First-principles data

* Ti5Ni4Pt [P4/mmm]: PET-OMat-S (machine-learned potential) formation enthalpy -0.46 eV/atom
* Sc2AsPO6 [R3m]: hybrid DFT (HSE06) formation enthalpy -2.61 eV/atom
* In5SbS4Te5 [P3m1]: GAM (remark: doubtful: it includes the strain energy of another functional's geometry) formation enthalpy -0.08 eV/atom
* YGe2 [P6/mmm]: hybrid DFT (HSE06) (remark: doubtful: it includes the strain energy of another functional's geometry) formation enthalpy -0.52 eV/atom
* ordered Li3As0.5Sb0.5 [P-6m2]: DFT (r2SCAN) formation enthalpy -0.76 eV/atom
* Ca2HfNb3Ir4 [C222]: DFT (r2SCAN) formation enthalpy -0.65 eV/atom
* Mo2As2P [Imm2], ordered Imm2 structure with 30% unlike-atom pairs: DFT (r2SCAN) formation enthalpy -0.34 eV/atom
* BaSn2 [P6/mmm]: DFT (r2SCAN) formation enthalpy -0.60 eV/atom
* Hf2InN [P63/mmc]: DFT (r2SCAN) formation enthalpy -1.19 eV/atom
* Hg2Zn3Se3Te2 [Cm]: DFT (LDA) (remark: doubtful: it includes the strain energy of another functional's geometry) formation enthalpy -0.28 eV/atom
* TiTaMn4 [P-3m1]: DFT-PBEsol formation enthalpy -0.30 eV/atom
* In2Al6As7P [P3m1]: DFT (LDA) (remark: doubtful: it includes the strain energy of another functional's geometry) formation enthalpy -0.39 eV/atom
* Ba2PtNiSb2 [P-6m2]: hybrid DFT (HSE06) formation enthalpy -0.89 eV/atom
* Zr3Ir2Cu [Cmmm]: DFT-PBEsol formation enthalpy -0.63 eV/atom
* Cu4FeSi2S7 [C2]: hybrid DFT (HSE06) (remark: not the ground state) formation enthalpy -0.65 eV/atom
* Hf3Ta3In2 [I4mm]: hybrid DFT (HSE06) formation enthalpy -0.12 eV/atom
* Sn3Pt2S7Se3 [P3m1]: r2SCAN+rVV10 (remark: doubtful: it includes the strain energy of another functional's geometry) formation enthalpy -0.49 eV/atom
* Cd2Hg3S3Se2 [Imm2]: PET-OMAD-S (machine-learned potential) formation enthalpy -0.35 eV/atom
* VRuCoSi3 [Pmm2]: PET-OMat-S (machine-learned potential) formation enthalpy -0.36 eV/atom
* Sr6SnSiNF [F-43m]: r2SCAN+SOC formation enthalpy -1.22 eV/atom
* Mg4RuAu3 [P4/mmm]: SCAN (remark: doubtful: it includes the strain energy of another functional's geometry) formation enthalpy -0.54 eV/atom
* BaZn7O8 [P3m1]: MACE-MPA-0 (machine-learned potential) formation enthalpy -1.62 eV/atom
* Y3Pt2AuIn3 [P-62m]: DFT (r2SCAN) formation enthalpy -1.05 eV/atom
* GaAl2Se3 [C2/m]: r2SCAN+D3(BJ) formation enthalpy -0.76 eV/atom
* Ba2SbSiAs [P21/m]: PET-OMat-S (machine-learned potential) formation enthalpy -0.73 eV/atom
* GdAgO2 [P63/mmc]: DFT-PBEsol formation enthalpy -2.27 eV/atom
* UAsTe [I4/mmm]: DFT (LDA) formation enthalpy -0.58 eV/atom
* Hf3N2 [R-3c]: MACE-MPA-0 (machine-learned potential) formation enthalpy -1.50 eV/atom
* Mg5ZnS2Te4 [Cm]: DFT (LDA) (remark: doubtful: it includes the strain energy of another functional's geometry) formation enthalpy -0.93 eV/atom
* Sc2CuS [Cmcm]: PET-OMat-S (machine-learned potential) formation enthalpy -1.08 eV/atom
* Al3NO7 [R3m]: hybrid DFT (HSE06) formation enthalpy -2.08 eV/atom
* FeCu2Ga [P4/mmm]: MS-PBEl (remark: doubtful: it includes the strain energy of another functional's geometry) formation enthalpy -0.08 eV/atom